orthorhombic TaVCoB5 (No. 63), compare: mixture
functional: BEEF-vdW
BEEF-vdW formation energy: -0.592 eV per atom
Bayesian error estimate for the energy of formation (BEEF-vdW): 0.113 eV per atom
uncertainty in the energy above the competing-phase mixture: 19 meV per atom
ensemble probability of stability against decomposition into its competing phases: 1 %

tetragonal TiNbGa2 (No. 139), compare: mixture
functional: BEEF-vdW
BEEF-vdW formation energy: -0.359 eV per atom
Bayesian error estimate for the energy of formation (BEEF-vdW): 0.103 eV per atom
uncertainty in the energy above the competing-phase mixture: 24 meV per atom
ensemble probability of stability against decomposition into its competing phases: 9 %

CaAl2O4 (Fd-3m), compare: structure
functional: BEEF-vdW
BEEF-vdW formation energy: -2.950 eV per atom
Bayesian error estimate for the energy of formation (BEEF-vdW): 0.368 eV per atom
ensemble standard deviation of the energy relative to the lower-energy structure reported in its trial: 12 meV per atom
ensemble probability of being more stable than the lower-energy structure reported in its trial: 0.0 %
experiment: CaAl2O4 (orthorhombic): formation enthalpy -2326 kJ/mol

cubic HfAuAl (No. 216), compare: structure
functional: BEEF-vdW
BEEF-vdW formation energy: -0.387 eV per atom
Bayesian error estimate for the energy of formation (BEEF-vdW): 0.250 eV per atom
ensemble standard deviation of the energy relative to the lower-energy structure reported in its trial: 110 meV per atom
ensemble probability of being more stable than the lower-energy structure reported in its trial: 20 %

tetragonal MnPdAs (No. 129), compare: mixture
functional: BEEF-vdW
BEEF-vdW formation energy: -0.249 eV per atom
Bayesian error estimate for the energy of formation (BEEF-vdW): 0.157 eV per atom
uncertainty in the energy above the competing-phase mixture: 65 meV per atom
ensemble probability of stability against decomposition into its competing phases: 23 %

monoclinic MoAl3 (No. 12), compare: mixture
functional: BEEF-vdW
BEEF-vdW formation energy: -0.327 eV per atom
Bayesian error estimate for the energy of formation (BEEF-vdW): 0.039 eV per atom
uncertainty in the energy above the competing-phase mixture: 2 meV per atom
ensemble probability of stability against decomposition into its competing phases: 100 %

triclinic HSi2O3Br (No. 1), compare: mixture
functional: BEEF-vdW
BEEF-vdW formation energy: -1.927 eV per atom
Bayesian error estimate for the energy of formation (BEEF-vdW): 0.154 eV per atom
uncertainty in the energy above the competing-phase mixture: 7 meV per atom
ensemble probability of stability against decomposition into its competing phases: 0.0 %

trigonal Be3O(CN2)2 (No. 156), compare: mixture
functional: BEEF-vdW
BEEF-vdW formation energy: -0.805 eV per atom
Bayesian error estimate for the energy of formation (BEEF-vdW): 0.196 eV per atom
uncertainty in the energy above the competing-phase mixture: 12 meV per atom
ensemble probability of stability against decomposition into its competing phases: 0.0 %

rhombohedral TiVC2 (No. 166), compare: mixture
functional: BEEF-vdW
BEEF-vdW formation energy: -0.620 eV per atom
Bayesian error estimate for the energy of formation (BEEF-vdW): 0.185 eV per atom
uncertainty in the energy above the competing-phase mixture: 17 meV per atom
ensemble probability of stability against decomposition into its competing phases: 5 %

hexagonal magnesium boron nitride (No. 194), compare: mixture
functional: BEEF-vdW
BEEF-vdW formation energy: -0.873 eV per atom
Bayesian error estimate for the energy of formation (BEEF-vdW): 0.274 eV per atom
uncertainty in the energy above the competing-phase mixture: 51 meV per atom
ensemble probability of stability against decomposition into its competing phases: 59 %